Computed values

With MACE-MPA-0 (machine-learned potential), we obtain for ordered MgHf0.5Zr0.5O3 in R3 a speed of sound (shear waves, polycrystal) of 3.522 km/s and a θ_D^el of 511.4 K.